Calculated properties

At the HSE06 on r2SCAN geometries level, an O atom (bonded to 4 In; 2.63 Å from the defect) at an O vacancy holding one H (charge +1; as H on metal; the missing O was bonded to 3 In and 1 Zn; nearest metals In at 1.9 Å, In at 2.2 Å, In at 2.3 Å, Ga at 3.5 Å and Zn at 3.5 Å) in amorphous In-Ga-Zn oxide (In:Ga:Zn = 2:1:1) (remark: such values missed their lab check; a learned potential made the glass; includes a lasting rearrangement of the glass) shows a C_Q(¹⁷O) of 4.03 MHz.
At the r2SCAN level, an O atom (bonded to 3 Ga; 3.69 Å from the defect) at interstitial H (charge +1; as a hydroxyl; nearest metals Ga at 2.5 Å, Ga at 2.6 Å, In at 2.7 Å, In at 2.8 Å and In at 2.9 Å) in amorphous In-Ga mixed oxide with a molar In-to-Ga ratio of 2:1 (remark: such values missed their lab check; a learned potential made the glass) shows a C_Q(¹⁷O) of 5.33 MHz and a η_Q of 0.80.
According to HSE06 on r2SCAN geometries, an O atom (bonded to 2 In and 1 Zn; 3.64 Å from the defect) at an O vacancy (charge +2; the missing O was bonded to 2 Ga and 1 Zn; nearest metals Ga at 1.9 Å, Ga at 2.0 Å, Zn at 2.7 Å, Zn at 2.8 Å and Zn at 3.2 Å) in amorphous InGaZnO4 (cooled at 3 K/ps) (remark: such values missed their lab check; a learned potential made the glass) has a C_Q(¹⁷O) of 5.05 MHz.
At the r2SCAN level, an O atom (bonded to 1 Ga and 3 Zn; to 1 Ga and 2 Zn without the defect; 2.42 Å from the defect) at interstitial H (charge -1; as H on metal; nearest metals Zn at 1.7 Å, Zn at 1.8 Å, Ga at 2.2 Å, Zn at 2.9 Å and Zn at 3.1 Å) in amorphous multicomponent oxide with In, Ga and Zn cations in a mole ratio of 1:1:2 (remark: such values missed their lab check; a learned potential made the glass; usually not the lowest form at this charge; includes a lasting rearrangement of the glass) shows a C_Q(¹⁷O) of 2.18 MHz and a η_Q of 0.45.
At the r2SCAN level, an O atom (bonded to 2 In and 1 Ga; 2.90 Å from the defect) at an O vacancy holding two H (charge 0; as two H on metals; the missing O was bonded to 3 In; nearest metals In at 1.9 Å, In at 2.2 Å, In at 2.3 Å, Zn at 2.9 Å and Zn at 3.2 Å) in amorphous multicomponent oxide with In, Ga and Zn cations in a mole ratio of 4:2:3 (remark: such values missed their lab check; a learned potential made the glass) shows a C_Q(¹⁷O) of 3.48 MHz and a η_Q of 0.52.
At the r2SCAN level, an O atom (neighbours Ga at 1.90 Å (which has 4 O), In at 2.09 Å (5 O), In at 2.29 Å (6 O), In at 2.29 Å (4 O); 2.69 Å from the defect) at an O vacancy (charge 0; the missing O was bonded to 3 In; nearest metals In at 2.0 Å, In at 2.1 Å, In at 2.3 Å, In at 2.9 Å and Zn at 3.2 Å) in amorphous multicomponent oxide with In, Ga and Zn cations in a mole ratio of 10:1:1 (remark: such values missed their lab check; a learned potential made the glass; it may ionize in a larger cell) shows a C_Q(¹⁷O) of 3.34 MHz and a η_Q of 0.51.
At the HSE06 on r2SCAN geometries level, an O atom (bonded to 1 In and 2 Ga; 2.54 Å from the defect) at an O vacancy (charge 0; the missing O was bonded to 2 In and 2 Ga; nearest metals In at 1.9 Å, Ga at 2.2 Å, In at 2.3 Å, Ga at 2.4 Å and In at 2.9 Å) in amorphous In-Ga-Zn oxide (In:Ga:Zn = 3:2:1) (remark: such values missed their lab check; a learned potential made the glass) shows a C_Q(¹⁷O) of 4.04 MHz.
At the r2SCAN level, an O atom (bonded to 2 In and 2 Zn; 3.30 Å from the defect) at interstitial H (charge -1; as H on metal; nearest metals In at 1.9 Å, In at 1.9 Å, Zn at 2.8 Å, Zn at 2.9 Å and In at 3.1 Å) in amorphous In-Zn mixed oxide with a molar In-to-Zn ratio of 5:1 (remark: such values missed their lab check; a learned potential made the glass; usually not the lowest form at this charge; includes a lasting rearrangement of the glass) shows a C_Q(¹⁷O) of -1.73 MHz and a η_Q of 0.74.
According to HSE06 on r2SCAN geometries, an O atom (bonded to 1 In and 2 Ga at 1.83 to 2.11 Å) in amorphous multicomponent oxide with In, Ga and Zn cations in a mole ratio of 1:4:1 (quenched structure 2, no defects) (remark: such values missed their lab check; a learned potential made the glass) has a C_Q(¹⁷O) of -4.72 MHz.
According to r2SCAN, an O atom (bonded to 1 In and 2 Zn at 1.86 to 1.97 Å) in amorphous In-Ga-Zn oxide (In:Ga:Zn = 1:1:4) (defect-free, quenched sample 1) (remark: such values missed their lab check; a learned potential made the glass) has a C_Q(¹⁷O) of 4.42 MHz and a η_Q of 0.46.
At the LAK on r2SCAN geometries level, an O atom (bonded to 2 Ga and 1 Zn at 1.83 to 2.21 Å) in amorphous multicomponent oxide with In, Ga and Zn cations in a mole ratio of 1:3:2 (quenched structure 2, no defects) (remark: such values missed their lab check; a learned potential made the glass) shows a C_Q(¹⁷O) of 4.20 MHz.
At the r2SCAN level, an O atom (bonded to 1 In and 4 Zn; to 4 Zn without the defect; 3.43 Å from the defect) at an O vacancy holding one H (charge -1; as H on metal; the missing O was bonded to 4 Zn; nearest metals Zn at 1.8 Å, Zn at 1.9 Å, Zn at 2.4 Å, Zn at 2.6 Å and Zn at 3.2 Å) in amorphous In-Zn mixed oxide with a molar In-to-Zn ratio of 1:5 (remark: such values missed their lab check; a learned potential made the glass; it may ionize in a larger cell; metals trap two of the electrons, and in HSE06 such forms are almost never as stable as charge +1) shows a C_Q(¹⁷O) of 1.33 MHz and a η_Q of 0.37.
According to HSE06 on r2SCAN geometries, an O atom (bonded to 3 In and 1 Ga; to 1 In, 1 Ga and 1 Zn without the defect; 2.55 Å from the defect) at interstitial H (charge -1; as H on metal; nearest metals Zn at 1.6 Å, Ga at 1.8 Å, In at 3.0 Å, Zn at 3.5 Å and In at 3.5 Å) in amorphous In-Ga-Zn oxide (In:Ga:Zn = 2:1:2) (remark: such values missed their lab check; a learned potential made the glass; usually not the lowest form at this charge; includes a lasting rearrangement of the glass) has a C_Q(¹⁷O) of -3.03 MHz.
At the r2SCAN with semicore states level, an O atom (bonded to 2 Ga and 1 Zn at 1.86 to 1.99 Å) in amorphous Ga-Zn mixed oxide with a molar Ga-to-Zn ratio of 5:1 (quenched structure 2, no defects) (remark: such values missed their lab check; a learned potential made the glass) shows a C_Q(¹⁷O) of 5.54 MHz.
At the r2SCAN level, an O atom (neighbours Ga at 1.87 Å (which has 5 O), In at 2.08 Å (6 O), In at 2.14 Å (5 O); 2.56 Å from the defect) at an O vacancy (charge 0; the missing O was bonded to 3 In and 1 Zn; nearest metals In at 1.7 Å, In at 2.1 Å, Zn at 2.3 Å, In at 2.4 Å and Zn at 3.3 Å) in amorphous In-Ga-Zn oxide (In:Ga:Zn = 4:1:1) (remark: such values missed their lab check; a learned potential made the glass; it may ionize in a larger cell) shows a C_Q(¹⁷O) of 4.74 MHz and a η_Q of 0.77.
According to HSE06 on r2SCAN geometries, an O atom (of a hydroxyl; neighbours In at 2.18 Å (which has 5 O), In at 2.19 Å (5 O), In at 2.29 Å (7 O); H at 1.001 Å; 1.0 Å from the defect) at interstitial H (charge +1; as a hydroxyl; nearest metals In at 2.5 Å, In at 2.5 Å, In at 2.7 Å, In at 2.8 Å and In at 2.9 Å) in amorphous In2O3 (remark: such values missed their lab check; a learned potential made the glass) has a C_Q(¹⁷O) of -4.76 MHz and a η_Q of 0.10.
At the r2SCAN level, an O atom (bonded to 1 In and 2 Ga; to 2 In and 2 Ga without the defect; 1.64 Å from the defect) at interstitial H (charge -1; as a hydroxyl; nearest metals Zn at 2.4 Å, Ga at 2.5 Å, In at 2.5 Å, In at 3.0 Å and Ga at 3.2 Å) in amorphous multicomponent oxide with In, Ga and Zn cations in a mole ratio of 2:2:1 (remark: such values missed their lab check; a learned potential made the glass; it may ionize in a larger cell; metals trap two of the electrons, and in HSE06 such forms are almost never as stable as charge +1; the sign means little, as η is near 1) shows a C_Q(¹⁷O) of 3.88 MHz and a η_Q of 0.97.
According to r2SCAN, an O atom (bonded to 2 In and 2 Zn; 2.48 Å from the defect) at an O vacancy holding two H (charge 0; as two H on metals; the missing O was bonded to 4 In; nearest metals In at 2.1 Å, In at 2.2 Å, In at 2.7 Å, In at 3.0 Å and In at 3.5 Å) in amorphous In-Zn oxide (In:Zn = 2:1) (remark: such values missed their lab check; a learned potential made the glass; the structure isn't a minimum in HSE06) has a C_Q(¹⁷O) of -2.76 MHz and a η_Q of 0.39.
According to r2SCAN with semicore states, an O atom (bonded to 1 In and 2 Ga at 1.84 to 2.15 Å) in amorphous In-Ga mixed oxide with a molar In-to-Ga ratio of 1:2 (quenched structure 1, no defects) (remark: such values missed their lab check; a learned potential made the glass) has a C_Q(¹⁷O) of 4.98 MHz.
At the r2SCAN level, an O atom (bonded to 4 In at 2.10 to 2.31 Å) in amorphous In-Ga-Zn oxide (In:Ga:Zn = 2:3:1) (defect-free, quenched sample 2) (remark: such values missed their lab check; a learned potential made the glass; the sign means little, as η is near 1) shows a C_Q(¹⁷O) of -2.39 MHz and a η_Q of 0.94.
At the r2SCAN level, an O atom (bonded to 1 Ga and 2 Zn; 2.52 Å from the defect) at interstitial H (charge -1; as H on metal; nearest metals Zn at 1.6 Å, Zn at 1.7 Å, Ga at 2.3 Å, Zn at 2.9 Å and Zn at 3.0 Å) in amorphous multicomponent oxide with In, Ga and Zn cations in a mole ratio of 1:3:6 (remark: such values missed their lab check; a learned potential made the glass; usually not the lowest form at this charge) shows a C_Q(¹⁷O) of 5.06 MHz and a η_Q of 0.86.
At the r2SCAN with semicore states level, an O atom (bonded to 2 In and 1 Ga at 1.84 to 2.20 Å) (the higher in coupling of 2 such) in amorphous In-Ga mixed oxide with a molar In-to-Ga ratio of 1:1 (quenched structure 2, no defects) (remark: such values missed their lab check; a learned potential made the glass) shows a C_Q(¹⁷O) of 6.47 MHz.
According to LAK on r2SCAN geometries, an O atom (bonded to 4 Zn; 2.49 Å from the defect) at an O vacancy holding one H (charge +1; as H on metal; the missing O was bonded to 1 In and 3 Zn; nearest metals Zn at 1.9 Å, In at 2.1 Å, Zn at 2.3 Å, Zn at 2.8 Å and Zn at 3.2 Å) in amorphous In-Zn oxide (In:Zn = 1:3) (remark: such values missed their lab check; a learned potential made the glass) has a C_Q(¹⁷O) of 2.86 MHz.
At the HSE06 on r2SCAN geometries level, an O atom (bonded to 2 In and 3 Zn at 2.04 to 2.43 Å) in amorphous multicomponent oxide with In, Ga and Zn cations in a mole ratio of 5:1:6 (quenched structure 4, no defects) (remark: such values missed their lab check; a learned potential made the glass) shows a C_Q(¹⁷O) of 1.53 MHz.